Calculated properties

hydroxylated monoclinic HfO2(-111), with 2.3 terminal OH and 2.3 bridging OH per nm², band of the Hf-O stretch of OH bonded to two Hf (mixed with the antisymmetric W-F stretch of F bonded to Hf and W; antisymmetric Hf-O stretch of O bonded to three Hf and W; the lower in wavenumber of 2 such; one mode per cell) at the reacting site after the step O-H* + WF6 → O-WF5* + HF, 1.3 nm² cell by r2SCAN+rVV10 (remark: not checked against measurements; other bonds also changed, which the equation doesn't show; the product may have lower forms; less sure, as it couples to atoms that were held) → infrared intensity per cell for polarization perpendicular to the surface 0.1 km/mol
Ga-Zn-O in the amorphous phase (Ga:Zn at. ratio 1:5), Zn atom (neighbours O at 1.94, 1.95 and 1.98 Å; H at 1.64 Å; nearest metal Zn at 2.59 Å; 1.64 Å from the defect) at interstitial H (charge -1; as H on metal; nearest metals Zn at 1.6 Å, Zn at 1.7 Å, Zn at 2.4 Å, Zn at 2.4 Å and Zn at 3.0 Å) by r2SCAN ΔSCF (remark: not checked against measurements; a learned potential made the glass; usually not the lowest form at this charge; without the cell's charged background, about 0.2 eV higher per unit of positive charge) → ΔE$_B$(Zn 2p) with respect to the pristine-film Zn average 0.17 eV
additional Rh atom in BPSG containing three B and two P atoms for every 14 Si atoms, net charge +1, Fermi energy at midgap, cell average over ground-state sites by HSE06 on r2SCAN geometries (remark: not checked against measurements; the glass is a bond-switching model) → solution energy relative to a free Rh atom -2.27 eV
CoSi$_2$ (cobalt disilicide) (Fm-3m, no. 225), antimony atom occupying a silicon lattice site (Sb$_\text{Si}$), Δμ$_i$ ≤ 0 and vacancy E$_f$ ≥ 0 as the only bounds on the rich limits, no limits from other compounds by PBEsol on r2SCAN geometries (remark: not checked against measurements) → Sb impurity formation energy in the Co-rich limit, referenced to bulk Sb 0.86 eV, Sb impurity formation energy in the Si-rich limit, referenced to bulk Sb 1.72 eV
Ru (P63/mmc), free-standing 1.17 nm thick (10-10) film, 10 atomic layers, both faces Ru-terminated and cut 0.78 Å above the next layer, with 8.7 F atoms/nm² adsorbed in an ordered layer on the top face, 300 K, current along [1-210] by RPBE on rescaled r2SCAN geometries (remark: not checked against measurements; functionals differ widely on its moments) → ballistic electrical conductance per unit width with a rigid -0.2 eV shift of the Fermi level 18.6 G₀/nm, ballistic electrical conductance per unit width with a rigid -0.1 eV shift of the Fermi level 18.0 G₀/nm, ballistic electrical conductance per unit width with a rigid +0.1 eV shift of the Fermi level 18.0 G₀/nm, ballistic electrical conductance per unit width with a rigid +0.2 eV shift of the Fermi level 19.2 G₀/nm
O in-diffusion at Si/Ti-terminated Ti$_5$Si$_3$(0001), initial state: most stable subsurface site down to 2.15 Å, final state: most stable site 2.15–4.3 Å deep, moving atom: the most weakly adsorbed of 5 O per cell (10.4 nm⁻²), others remain adsorbed by RPBE on rescaled rev-vdW-DF2 geometries (remark: not checked against measurements) → overall electronic energy barrier (w/o ZPVE) 2.07 eV
monoclinic As2Se3 (P21/c), Ge on Se's site, on the 4e site with 2 As neighbours at a mean 2.43 Å, in the growth that favours it most, with chemical potentials relative to the elements of -0.44 eV for Ge and -0.23 eV for Se by r2SCAN+rVV10 with HSE06 band edges (remark: not checked against measurements) → formation energy E$_f$ of the defect with charge +3 for a Fermi level at the top of the valence band 1.06 eV
complex of one oxygen vacancy and 2 hydrogen atoms near the m-HfO$_2$(001)/a-SiO$_2$ interface, 0.2 Å from interface 1 in m-HfO$_2$ by r2SCAN (remark: one site in one model; the same calculation in HSE06 missed its lab check) → trap energy above the monoclinic HfO$_2$ valence band, 0/-2 transition 4.29 eV
anatase TiO2 with 1 In for Ti and 1 F for O in 16 formula units, lowest arrangement found, stress-free, space group Pmm2, the ideal anatase cell's axes a ≤ b by LDA (remark: the same calculation in r2SCAN+rVV10 missed its lab check) → soft phonon frequency for polarization along a 248 cm-1, soft-mode frequency (E ∥ b) 91 cm-1, frequency of the soft mode polarized along c 299 cm-1, a-axis soft-mode contribution normalized to the a-axis ionic dielectric constant 0.56, soft-mode fraction of the ionic dielectric tensor component ε$_{ion}$,bb 0.11, soft-mode fraction of the ionic dielectric constant along c 0.11
fluorine-on-oxygen substitutional defect in amorphous indium-gallium-zinc oxide (In:Ga:Zn molar ratio of 1:1:4), average over sites by HSE06 (relaxed in HSE06) (remark: a learned potential made the glass; not checked against measurements; a lower hop is often missed; one hop doesn't show how mobile it is) → minimum migration barrier for a single F hop in the +1 charge state 1.49 eV
Al(CH3)Cp adsorbed on Al/Cu-terminated θ-CuAl2(101) by rev-vdW-DF2 (remark: this method missed its lab check) → formation energy E$_f$ with respect to solid aluminum and gaseous CH$_4$ and H$_2$ 5.46 eV
sapphire (aluminum oxide), hafnium-vacancy pair (Hf$_\text{Al}$–Vac$_\text{Al}$), charge -1, spin 1/2, about C1 symmetry, nucleus: Al with 6 O at 1.85 to 1.94 Å, 1.89 Å from the atom with the most spin by HSE06 → ²⁷Al quadrupolar coupling constant -3.66 MHz, quadrupolar asymmetry parameter η$_Q$ 0.60, Voronoi spin population of the atom -0.005 electrons, site-projected net spin of s character (PAW sphere) -0.002 electrons, local p-channel spin population (PAW-sphere projection) -0.004 electrons, atomic d spin population ρ$_d$ (PAW sphere) -0.001 electrons
Zn$_2$SnO$_4$ (P$_{4122}$) with 3.12% of the Zn atoms replaced by Zr (7.7×10²⁰ cm⁻³), neutral dopant in a periodic supercell, site coordinated by 6 O, undoped r2SCAN lattice parameters, site symmetry 2, without SOC by LAK on r2SCAN geometries (remark: not checked against measurements; another form is close in energy, and other methods may prefer it) → ΔE$_{VBM}$ (doped minus undoped, host cores aligned) -0.013 eV, valence-band-edge spectral weight after doping 86 %, Zr character of the VBM 0.0 %, energy shift of the bottom of the conduction band on doping, with the cores of the host atoms lined up -0.038 eV, CBM spectral weight 98 %, CBM weight on Zr 0.5 %
bare Mo(110) surface, gain peak (mostly the Si-H stretch of SiH bonded to four Mo) in the infrared difference spectrum (after less before, reacting groups only, field normal to the surface, 20 cm-1 line width) of the step SiH2* → SiH* + H* (earlier: SiH4 dissociates at its bond to H, then the fragment gives H to the face), lateral cell size 1.1 nm² by r2SCAN+rVV10 (remark: not checked against measurements; the product may have lower forms) → IR intensity gain per cell, expressed as a single line of equal peak height 34 km/mol
zero-bias MIM junction of FE Hf$_{0.5}$Zr$_{0.5}$O$_2$(001) (Pca2_1) with Mo(110) on both sides, 8 cation planes thick, ordered alloy, bcc Mo strained to fit the film, single domain, polarization counted from cubic fluorite, with In in place of all the outermost cations and 1/2 O removed for each outermost cation at its top interface by LDA on r2SCAN+rVV10 geometries (remark: not checked against measurements; an interface reacted) → difference in average electron barrier height of the two interfaces (polarization up minus down) -0.32 eV, energy of the up-polarized state relative to the down-polarized state -1.22 J/m²
Ru-site Cu at the coincidence interface of RuAl(110) on O-terminated α-quartz SiO$_2$(0001), 1.26 nm² of interface per solute atom, surface cell ratio 10:6, relative rotation 0°, residual SiO$_2$ strain 1.1% / -1% by r2SCAN (remark: not checked against measurements; an idealized interface, with no sites tried inside the SiO2; the partner has distorted; may not be fully relaxed; the host has moments that may be an artifact; the interface was relaxed in a higher electronic state; the conductor would break within itself first; the fracture surfaces are metastable; the bare oxygen-rich face may have a lower form) → energy to move a solute from a substitutional site in bulk RuAl to the RuAl fracture surface (negative if bound) -0.16 eV
the gas-phase insertion TaH3Cp2 + SiF2 → TaH2(SiHF2)Cp2 by transition-state theory with Eckart tunneling on ωB97M-V//ωB97X-D3(BJ) (remark: this method missed its lab check on rates; overstated, as the saddle lies below the reactants; may be far slower at low pressure) → base-10 logarithm of the high-pressure-limit probability of reaction per collision at 100 °C -4.6, base-10 logarithm of the high-pressure-limit probability of reaction per collision at 200 °C -4.9, base-10 logarithm of the high-pressure-limit probability of reaction per collision at 300 °C -5.0, base-10 logarithm of the high-pressure-limit probability of reaction per collision at 400 °C -5.1
interstitial H in a non-crystalline In-Sn-Zn mixed oxide (In:Sn:Zn = 4:1:1 by moles of metal), 150-atom cell, configuration 5 by r2SCAN (remark: a learned potential made the glass; the activation energy is too high, to judge by measurements on In-Ga-Zn oxides) → long-range diffusion barrier relative to the most stable site, q = +1 1.36 eV
amorphous multicomponent oxide with In, Ga and Zn cations in a mole ratio of 2:1:3, Zn atom (neighbours O at 1.90, 1.91, 2.04, 2.19 and 2.43 Å; nearest metal Zn at 2.58 Å; 2.49 Å from the defect) at interstitial H (charge +1; as a hydroxyl; nearest metals Zn at 2.4 Å, Zn at 2.5 Å, In at 2.5 Å, Ga at 2.7 Å and In at 2.7 Å) by r2SCAN (remark: not checked against measurements; a learned potential made the glass; includes a lasting rearrangement of the glass; without the cell's charged background, about 0.2 eV higher per unit of positive charge; with the core hole its sign may differ) → Zn 1s binding energy shift without final-state effects, relative to the Zn average in the defect-free film 0.05 eV, Zn 1s binding energy shift in the initial-state approximation, relative to the same atom without the defect 0.34 eV
Ga-Zn-O in the amorphous phase (Ga:Zn at. ratio 5:1), O atom (bonded to 1 Ga and 2 Zn; 3.42 Å from the defect) at interstitial H (charge -1; as a hydroxyl; nearest metals Ga at 2.5 Å, Ga at 2.8 Å, Ga at 2.8 Å, Ga at 2.8 Å and Zn at 3.2 Å) by r2SCAN (remark: not checked against measurements; a learned potential made the glass; metals trap two of the electrons; without the cell's charged background, about 0.2 eV higher per unit of positive charge; with the core hole its sign may differ) → O 1s binding energy shift without final-state effects, relative to the O average in the defect-free film -0.24 eV, O 1s binding energy shift in the initial-state approximation, relative to the same atom without the defect -0.01 eV
the fourth transition state in the aqueous cleavage of the Si-O bond of SiF3-OSi(OH)3 (a cluster model of SiO2) by HF, 4 further explicit waters, etchant at 1 mol/L, associative path; at this point: Si-O breaks by ωB97M-V/SMD//B3LYP-D4 → WBI(Si–O_leaving) 0.04, partial charge on the central Si from IAO population analysis 2.06 e, net atomic charge of the leaving O from IAO population analysis -0.92 e
NH$_2$/NH-terminated β-Si$_3$N$_4$(0001) (6.0 and 6.0 nm⁻², respectively), reaction N-Ta(NMe2)4* + NH3 + NH3 → N-Ta(NH2)(NMe2)3* + HNMe2 + NH3 (co-reactant's ligand exchange; following N-H* + Ta(NMe2)5 → N-Ta(NMe2)4* + HNMe2; the grafted Ta is bonded to one NH of the surface), periodic cell with a 1.50 nm² cross section by transition-state theory on rev-vdW-DF2//r2SCAN+rVV10 (remark: r2SCAN+rVV10 missed its lab check on barriers) → common logarithm of the rate coefficient in s⁻¹ for reaction from the adsorbed state at T = 100 °C -2.0, common logarithm of the rate coefficient in s⁻¹ for reaction from the adsorbed state at T = 200 °C 0.4, common logarithm of the rate coefficient in s⁻¹ for reaction from the adsorbed state at T = 300 °C 2.0, common logarithm of the rate coefficient in s⁻¹ for reaction from the adsorbed state at T = 400 °C 3.2
a single Au adatom at an A step (with a square microfacet) of Pt(111) by RPBE → energy at the lower step edge relative to the terrace -0.575 eV
In$_2$O$_3$ (Ia-3) doped with iodine to 9.5×10²⁰ cm⁻³ (2.08% of the oxygen sites), periodic charge-neutral doping, pristine r2SCAN lattice constants, SOC not included by LAK on r2SCAN geometries (remark: not checked against measurements) → electron Fermi energy (E$_F$ − E$_c$) from the unperturbed host band structure at the same carrier concentration 1.172 eV, density of states at E$_F$ with the host bands unperturbed and E$_F$ shifted to give the same electron concentration 1.6e+21 per eV per cm³